DFT results

MgCdAl3InS8 in R3m, rhombohedral was studied in r2SCAN, where its volume equals 20.0 Å³ per atom.